{"compound": "AuNi2Si", "space_group": "P4/mmm", "method": "GGA-PBEsol", "atomic volume [Å³/atom]": 12}